First-principles data

[rev-vdW-DF2] NaYSeTe in I2₁2₁2₁ (remark: doubtful: it includes the strain energy of another functional's geometry): formation energy = -1.27 eV/atom
[PBEsol] BaAlSiF in P4/nmm (remark: without LO-TO splitting): ω_max(Γ) = 383 cm^-1